According to r²SCAN+rVV10, a Cl atom (bonded to 3 Cu of the surface) of reacted MoOCl4 (split into Cl3MoO (on Cu) and Cl (on Cu)) on clean (111) surface of copper (adsorbate coverage of 1.14 per nm²) (remark: other products may be lower) has a minimum Cl–Cu bond distance to the substrate of 2.31 angstrom, a longest adsorbate–surface Cl–Cu bond of 2.40 angstrom and a z − z(top heavy atom of the adsorbate-free surface) of 1.9 angstrom.